Computed values

Within PBE+D3(BJ), InAg₇O₄ (indium silver oxide) (space group P2/m) (remark: doubtful: the gap is so narrow that the bands may be inverted) is found to have a hole effective mass (harmonic mean over directions) of 0.698 mₑ.
ordered Hf₀.₇₅Ti₀.₂₅O₂ (space group P-43m) was studied in revPBE (remark: doubtful), where its hole effective mass (harmonic mean over directions) equals 2.621 mₑ.
BaSrHf2O6 (space group P4/mmm) (-1% uniaxial strain along [001]) was studied in GGA-PBE (remark: doubtful), where its hole effective mass (harmonic mean over directions) equals 1.260 mₑ.
K2CuSb (space group Cmcm) was studied in GGA-PBEsol, where its hole effective mass (harmonic mean over directions) equals 1.306 mₑ.
Within r2SCAN+D4, cubic perovskite KZnF3 (space group Pm-3m) (remark: doubtful) is found to have a hole effective mass (harmonic mean over directions) of 1.222 mₑ.
Within PBE+D3(BJ), wurtzite aluminum nitride (space group P6₃mc) (at a pressure of 9 GPa) is found to have a hole effective mass (harmonic mean over directions) of 0.673 mₑ.
HCl (space group I4mm) (at 3 GPa) was studied in GLLB-SC, where its hole effective mass (harmonic mean over directions) equals 1.189 mₑ.
Cs₂TaNbO₆ (cesium tantalum niobium oxide) (space group Pmm2) was studied in GGA-PBEsol (remark: doubtful), where its hole effective mass (harmonic mean over directions) equals 1.612 mₑ.
Within GGA-PBE, La₂ScAlO₆ (lanthanum scandium aluminum oxide) (space group I4/m) ((001) in-plane biaxial strain of +1%) (remark: doubtful) is found to have a hole effective mass (harmonic mean over directions) of 1.026 mₑ.
SrAl₂SnO₆ (strontium aluminum tin oxide) (space group I-42m) was studied in PBE+U, where its hole effective mass (harmonic mean over directions) equals 1.187 mₑ.
CsKGe₂Cl₆ (space group P4/mmm) was studied in GGA-PBEsol, where its hole effective mass (harmonic mean over directions) equals 0.055 mₑ.
defect chalcopyrite mercury gallium selenide (space group I-4) (+1.5% axial strain in the [001] direction) was studied in MS2, where its hole effective mass (harmonic mean over directions) equals 0.272 mₑ.